| compound | symmetry | case | theory | remark | result |
|---|---|---|---|---|---|
| monoclinic ZrO2 | P21/c | Al on Zr's site next to a vacancy of O, charge +2, spin 1/2, on the O site with 3 Zr at a mean 2.09 Å, about C1 symmetry, nucleus: Zr with 7 O at 2.04 to 2.28 Å, 4.73 Å from the atom with the most spin | PBEsol on HSE06 geometries | the isotropic part lacks core polarization | Zr-91 spin-dipolar hyperfine constant A_dip (A∥ = A_iso + 2A_dip) -1.82 MHz |
| bond-breaking step MoO2F2* → MoOF2* + oxygen adatom on molybdenum (110) with a preadsorbed NH density of 10.7 nm⁻² | - | 1.12 nm² cell | rev-vdW-DF2 | this method missed its lab check on clean surfaces' barriers; the barrier may be too high, as the path starts above the reactants' lowest state; the saddle has no imaginary mode on a rigid slab; the layer rearranges into a higher form than its reference, and a lower one may exist; the saddle is mainly another motion than the bond's breaking | saddle-point energy with respect to the gaseous reactant -1.99 eV |
| gaseous Ir(cod) | - | name: (1,5-cyclooctadiene)iridium | G0W0@ωB97X-D3(BJ)//ωB97X-D3(BJ) | not checked against measurements | E_B of occupied level 25 (numbered from the HOMO, degenerate levels grouped) 24.0 eV; E_B of occupied level 26 (numbered from the HOMO, degenerate levels grouped) 25.6 eV |
| non-crystalline Ga-Zn oxide of metal composition Ga:Zn = 1:1 | - | O atom (bonded to 1 Ga and 3 Zn; 2.86 Å from the defect) at an O vacancy holding one H (charge +1; as H on metal; the missing O was bonded to 1 Ga and 2 Zn; nearest metals Zn at 2.0 Å, Ga at 2.1 Å, Zn at 2.3 Å, Ga at 2.9 Å and Ga at 3.2 Å) | r²SCAN | such values missed their lab check; a learned potential made the glass | NQCC C_Q for ¹⁷O 3.65 MHz; asymmetry parameter of the nuclear quadrupole interaction 0.58 |
| the aqueous conversion of [Ce(C10H12N2O8)(H2O)2] (distorted dodecahedral, singlet, ligand bound by 2 amine N and 4 carboxyl O) to [Ce(C10H12N2O8)(H2O)] (pentagonal bipyramidal, singlet, ligand bound by 2 amine N and 4 carboxyl O) | - | balanced by liquid water; ligand, in any protonation state: ethylenediaminetetraacetate | ωB97M-V/SMD//B3LYP-D4 with no outer waters | not checked against measurements | ΔG° at 25 °C 15.4 kJ mol⁻¹ |
| [Ti(PO4)(OH)3(H2O)]²⁻(aq) + H3PO4(aq) ⇌ [Ti(HPO4)2(OH)2(H2O)]²⁻(aq) + H2O | - | ligand, in any protonation state: phosphate | r2SCAN-D4/SMD//B3LYP-D4 with 12 explicit outer waters | not checked against measurements, and ωB97M-V/SMD's mean absolute error on binding constants is 2.5 log units | log10(K_eq) at T = 25 °C 4.0 |
| MgO | Fm-3m | Ga on Mg's site next to Li on Mg's site, charge -1, spin 1/2, about C2v symmetry | HSE06 | this charge is never the stable one | total spin population on the Ga atoms 0.40 electrons; total spin population on the Li atoms 0.00 electrons; total spin population on the Mg atoms 0.09 electrons; total spin population on the O atoms 0.51 electrons |
| α-cristobalite SiO2(101) surface with 4.9 single silanol groups/nm² | - | reaction O-H* + Al2Me6 → O-Al2Me5* + CH4 (first ligand exchange), 1.63 nm² cell | RPBE//r2SCAN+rVV10 | r2SCAN+rVV10 missed its lab check on barriers | E(TS) − E(adsorbed reactants) 0.84 eV; saddle-point energy relative to the reactant asymptote 1.15 eV; activation barrier for the reverse reaction, starting from the adsorbed products 2.41 eV; overall barrier E_b (biggest climb from any state to a downstream state, up to and including desorption) 1.15 eV |
| Si-substituted BP (F-43m, P-site dopant fraction 6.25%, dopant concentration 2.7×10²¹ cm⁻³) | - | periodic array of neutral dopants, at the undoped r2SCAN lattice, no spin-orbit coupling | LAK on r2SCAN geometries | not checked against measurements | ΔE_VBM (doped minus undoped, host cores aligned) 0.277 eV; spectral weight retained by the valence band edge 93 %; Si-projected weight of the valence-band edge 5.5 %; ΔE_C on doping (host-core aligned) 0.136 eV; conduction-band-edge spectral weight after doping 99 %; Si contribution to the conduction band minimum 2.2 % |
| 4H-SiC | - | O–Mg complex (O_C–Mg_Si), in its lowest form at each charge | HSE06 | not checked against measurements | lowest eigenvalue of the elastic dipole tensor in charge state 0 (positive for lattice expansion) 3.9 eV; second-largest principal component of the elastic dipole tensor for charge state 0 (positive if the defect expands the lattice) 6.6 eV; P_1 in the 0 charge state (elastic dipole principal values ordered P_1 ≥ P_2 ≥ P_3, positive for dilatation of the crystal) 7.9 eV |
| wurtzite AlN | P63mc | Sc on Al's site next to interstitial N, charge +1, spin 1, about Cs symmetry, nucleus: Al with 4 N at 1.84 to 1.91 Å, 2.6 Å from the atom with the most spin, mean of 2 alike | DD-PBE0 on HSE06 geometries | the isotropic part lacks core polarization | a_iso(²⁷Al) 27.2 MHz; ²⁷Al anisotropic hyperfine constant b (A∥ = a + 2b) 4.59 MHz |
| Ge(100)-p(2×2) (clean, buckled dimers) | - | F atom (bonded to C; F-C 1.37 Å; one of 4 alike) of intact adsorbed hexafluorobutadiene, coverage 0.78 per nm² | PBEsol ΔSCF on r2SCAN+rVV10 geometries | not checked against measurements | F 1s BE shift from gas-phase C4F6 F bonded to C with a 1.31 Å F–C bond -3.61 eV |
| gas-phase reaction Ir(Me-amd)(CO)2 + NH2 → Ir(CH3NC(CH3)NCH2)(CO)2 + NH3 | - | Me-amd: N,N'-dimethylacetamidinate | transition-state theory with Eckart tunneling on PW6B95-D3(BJ)//ωB97X-D3(BJ) | not checked against measurements; overstated, as the saddle lies below the reactants | log10 k at 100 °C (high-pressure limit, k in cm³ molecule⁻¹ s⁻¹) -12.5; log10 k at 200 °C (high-pressure limit, k in cm³ molecule⁻¹ s⁻¹) -12.9; log10 k at 300 °C (high-pressure limit, k in cm³ molecule⁻¹ s⁻¹) -13.2; log10 k at 400 °C (high-pressure limit, k in cm³ molecule⁻¹ s⁻¹) -13.3 |
| HfZrO4 | Pc, no. 7 | W–Sc complex (W_Hf–Sc_Hf), an ordered alloy, in its lowest form at each charge | HSE06 | not checked against measurements | shift of the defect formation energy on -1.5% hydrostatic volume change, q = +1, Fermi level pinned at the valence band maximum -87 meV; shift of the defect formation energy on +1.5% hydrostatic volume change, q = +1, Fermi level pinned at the valence band maximum 59 meV; strain-induced shift in formation energy under -2% in-plane biaxial strain on (001), q = +1, E_F = E_VBM -181 meV; formation energy change ΔE_form at the VBM for defect charge +1 (uniaxial stress ∥ [100], -1% strain) 12 meV; formation energy change ΔE_form at the VBM for defect charge +1 (uniaxial stress ∥ [100], +1% strain) -28 meV |
| zinc-blende GaAs | F-43m, no. 216 | Si–Ga complex (Si_As–Ga_As), charge +1, spin 1, about Cs symmetry, nucleus: As with 4 Ga at 2.45 to 2.48 Å, 3.88 Å from the atom with the most spin, mean of 2 alike | PBEsol on HSE06 geometries | the ground state is unsure; a mean over unlike nuclei or directions; not a gapped ground state in this method; the isotropic part lacks core polarization; in a test radical the isotropic part was over 25% off the all-electron value | ⁷⁵As isotropic hfcc 13.0 MHz; ⁷⁵As dipolar hyperfine coupling A_dip (A∥ = A_iso + 2A_dip) 6.63 MHz |
| reaction AlH(Cp)* → Al(Cp)* + H* on Al-terminated NiAl(100) | - | - | optB88-vdW//rev-vdW-DF2 | the same calculation in rev-vdW-DF2 missed its lab check; an adsorbate's ring lies on the surface, and has nearly left its metal | activation energy from the adsorbed reactant 0.67 eV |
| HF2⁻-mediated Sn–O bond scission in the SnO2 model cluster Sn(OH)2F-OSn(OH)3 in water | - | 3 further explicit waters, etchant at 1 mol/L, a path on which the metal first binds the new group | PBE0-D3(BJ)/SMD//B3LYP-D4 | this method missed its lab check; the change with temperature is unreliable; the metal has fewer neighbors than in many solids, so may react far more easily than its film; the metal may hold too few waters; ωB97M-V's barriers on metals are below measured ones; forms with a further bridge, which can be much lower, were left out | base-10 logarithm of the per-bond Eyring rate in s⁻¹ at 80 °C and an etchant concentration of 1 mol L⁻¹ 0.3 |
| HF2⁻-mediated Si–N bond scission in the SiBN model cluster SiF3-NHBH2 in water | - | 3 further explicit waters, etchant at 1 mol/L, associative path | DLPNO-CCSD(T)/CBS//B3LYP-D4 plus ωB97M-V/SMD solvation | this method missed its lab check; in ωB97M-V/SMD it lies below a neighboring minimum, so is no barrier from that side | Gibbs free energy change from the isolated reactants to the second transition state (hydrogen transfer) at 25 °C 30.8 kJ mol⁻¹; Gibbs energy of the third transition state relative to the separated reactants (Si-O forms and Si-N breaks, 25 °C) 19.7 kJ/mol |
| iridium(111) carrying a quarter monolayer of oxygen in fcc hollows, (2×2) | - | band of the bend of CH bonded to two C and Ru (the 5th highest in wavenumber of 6 such; 7 modes per cell) at the reacting site after the step Ru(EtCp)2 → C14H17Ru* + H* (Ru(EtCp)2 dissociates at a C-H bond of an ethyl's CH3), 1.0 nm² cell | rev-vdW-DF2 | not checked against measurements; the product may have lower forms | IR band intensity per simulation cell (electric field along the surface normal) 3.7 km/mol |
| amorphous HfO2 with 6.7 OH per nm² | - | surface O atom (bonded to 2 Hf, and to Al of the adsorbate; 1.4 Å below the adsorbate-free surface's top heavy atom) beside the adsorbed product of the step O-AlMe2* + H2O → O-AlMe(OH)* + CH4 (earlier: AlMe3 monomer binds at O-H and loses Me as CH4), coverage 0.84 per nm² | PBEsol ΔSCF on r2SCAN+rVV10 geometries | its lab check passed, but had no case like this; one small patch, and a learned potential made the glass; the product may have lower forms | binding energy E_b of the oxygen 1s level with respect to the vacuum level of the surface without adsorbates (calibrated to one measured line) 535.19 eV; O 1s CLS relative to the substrate component 0.68 eV |
| zinc-blende InP | F-43m, no. 216 | In-site Sb, in its lowest form at each charge | DD-r2SCAN | - | defect relaxation volume for q = 0 12.3 Å^3; biaxial strain coefficient of the formation energy, (001) plane, tensile strain positive, charge state q = 0 -49 meV/%; slope of defect formation energy vs. axial tensile strain, uniaxial stress in the [110] direction, q = 0 -25 meV/% |
| ZrC | Fm-3m | Pt migration by the vacancy mechanism, on C's site, paired with a vacancy of C | PBEsol on r2SCAN geometries | the same calculation in r2SCAN missed its lab check | extrinsic diffusion activation energy (fixed vacancy concentration) 3.07 eV |
| RuO2 | P4_2/mnm, no. 136 | rutile-type structure, in shear on (001) along [010], other stresses relaxed | r²SCAN | - | shear stress (true) at 1.4% applied shear strain 1.72 GPa; shear stress (true) at 3.5% applied shear strain 4.31 GPa; shear stress (true) at 7% applied shear strain 8.61 GPa; shear stress (true) at 10.5% applied shear strain 12.9 GPa; shear stress (true) at 14% applied shear strain 17.1 GPa; shear stress (true) at 17.5% applied shear strain 21.2 GPa |
| the gas-phase ligand exchange Ru(acac)2(CO)2 + AlCl3 → Ru(acac)Cl(CO)2 + Al(acac)Cl2 | - | acac: acetylacetonate | PBE0-D3(BJ)//ωB97X-D3(BJ) | not checked against measurements | relative enthalpy ΔH of the singlet TS in step 2 of 2 at 298 K (separated reactants as zero) -126.2 kJ mol⁻¹ |
| wurtzite ZnO | - | In–Cu complex (In_Zn–Cu_Zn), charge +1, spin 1/2, about C1 symmetry, nucleus: O with 2 Zn at 1.99 Å, 1 In at 2.03 Å and 1 Cu at 2.14 Å, 2.14 Å from the atom with the most spin | r2SCAN on HSE06 geometries | rough, as it's sensitive to the k-mesh; in a test radical the isotropic part was over 25% off the all-electron value | ¹⁷O hyperfine coupling (A_xx + A_yy + A_zz)/3 1.74 MHz; A_dip(¹⁷O) (A∥ = A_iso + 2A_dip) -1.87 MHz |
| wurtzite GaN | - | Mg–In complex (Mg_Ga–In_Ga), charge 0, spin 1/2, about C1 symmetry, nucleus: Ga with 4 N at 1.91 to 1.96 Å, 1.91 Å from the atom with the most spin, the highest in isotropic coupling's size of 3 such | r2SCAN on HSE06 geometries | may not be the lowest state of this charge; the cell is far too small for this state; sensitive to the k-mesh; the isotropic part lacks core polarization; in a test radical the isotropic part was over 25% off the all-electron value | isotropic hf interaction constant a of ⁶⁹Ga -32.1 MHz; ⁶⁹Ga anisotropic hyperfine parameter b (A∥ = a + 2b) 1.09 MHz |
| the aqueous equilibrium [Zr(OH)4(H2O)2] + C4H7NO4 ⇌ [Zr(C4H5NO4)(OH)2(H2O)2] + 2 H2O | - | ligand, in any protonation state: iminodiacetate | PBE0-D3(BJ)/SMD//B3LYP-D4 with 12 explicit outer waters | not checked against measurements, and ωB97M-V/SMD's mean absolute error on binding constants is 2.5 log units | log10(K_eq) at T = 25 °C 10.6 |
| porous organosilicate glass (SiCOH) with two methyl groups to three Si (modelled as Si27C18O45H54) | - | reaction Si-CH3 + HBr → Si-Br + CH4 of one molecule with one Si-CH3 bond, at one 1.84 Å bond picked as typical, with the attacked Si bonded to 3 O and 1 C, and the leaving C to 3 H and 1 Si at angles of 110°, 111° and 112° to the bond | PBE0-D3(BJ) on r2SCAN+rVV10 geometries | not checked against measurements; the glass is a bond-switching model | reactant complex energy with respect to the isolated molecule and the empty glass -0.41 eV |
| shorted capacitor of polar (Pca21) ZrO2 (001) on Ti-ended TiN(111) and under Mo(110) | - | 8 cation planes thick, rock-salt TiN and bcc Mo strained to fit the film, abrupt single-domain model, polarization counted from cubic fluorite, at the top electrode | r2SCAN+rVV10 | this method missed its lab check; a band edge is near the Fermi level in r2SCAN+rVV10, so carriers may spill into the film; includes any change in the interface's bonding | λ_eff -0.015 angstrom |
| PdSi | Pnma, no. 62 | unsupported 0.86-nm-thick nanosheet with (010) faces, made, 5 atomic layers | r²SCAN | not checked against measurements | energy per atom relative to the bulk crystal at 0 K 0.312 eV per atom; excess energy normalized by the nominal surface area at 0 K 1.46 J/m2 |
| hydroxylated rutile SnO2(110) (OH_t 4.7 nm⁻², OH_br 4.7 nm⁻²) | - | Zn atom (in C2H5Zn; bonded to C, and to 2 O of the surface) of the adsorbed product of the step O-H* + ZnEt2 → O-ZnEt* + C2H6, coverage 0.78 per nm² | r2SCAN+rVV10 | the product may have lower forms | internuclear distance of the zinc-carbon bond 1.94 angstrom; shortest Zn–O bond length to the surface 1.97 angstrom; max. Zn-O bond length (adsorbate-substrate) 1.98 angstrom; height relative to the topmost heavy atom of the surface before adsorption 0.8 angstrom |
| 4-atom Nb cluster on bare β-Mo2N(001) | - | lowest form found, unreacted with the surface | PBEsol | the same calculation in r2SCAN+rVV10 missed its lab check | binding energy per atom relative to isolated adatoms (positive = bound) 0.71 eV; energy per atom relative to the bulk metal 0.90 eV |